| crystal | space group | system | method | remark | result |
|---|---|---|---|---|---|
| BeHg4Te5 | - | (010) film, about 9 Å thick (on the ordered crystal's own axes), with S for the outermost Te | PBEsol | - | ⟨dNN⟩ 2.465 angstrom; geometric thickness (center to center of the outermost atoms) 6.466 angstrom; nearest-neighbour distance from a substitution site to the rest of the slab 2.060 angstrom |
| ZrPt5Sb | P4/mmm | Sc at the Zr position (Sc_Zr), 1 in every 4 substituted | r²SCAN | - | substitutional energy -0.4 eV |
| Ti4C3O | Pm-3m | - | MACE-MPA-0 (machine-learned potential) | - | Voigt–Reuss–Hill shear modulus 185.8 GPa; Young's modulus E in the Hill approximation 459.7 GPa; alloy formation enthalpy from the Fm-3m parent compounds TiC and TiO -44.37 meV per atom; Voigt-Reuss-Hill Poisson ratio ν_VRH 0.237; longitudinal wave velocity of the polycrystalline aggregate 10.34 km s⁻¹; transverse elastic wave velocity in the polycrystal 6.068 km s⁻¹ |
| BaRuTeO6 | P312 | - | HISS | - | cell volume per atom 15 A^3/atom |
| Y6Te3Se2 | C2/m | neutral Se vacancy (V_Se), 33-atom simulation cell | r²SCAN | - | mean radial shift ⟨Δr⟩ of the defect's first neighbours (negative if inward) -0.076 angstrom; maximum displacement of a host atom from its unrelaxed position 0.105 angstrom |
| ZnGa5O8 | I-4m2 | neutral Zn antisite on the Ga site (Zn_Ga) (4-fold site), 28-atom simulation cell | HSE06 | - | DOS near EF (about ±0.4 eV) 0.038 states/eV per atom |
| Ga5AlSb6 | Pmm2 | Sn at the Ga position (Sn_Ga) (site 2 of 3), 1 in every 10 substituted | HSE06 | doubtful | substitutional energy 1.2 eV |
| Cu2Sn3Pb | Pn-3m | - | PBEsol+D3 | doubtful: it includes the strain energy of another functional's geometry | alloy formation enthalpy from the Fm-3m parent compounds CuSn2 and CuPb2 12.44 meV per atom |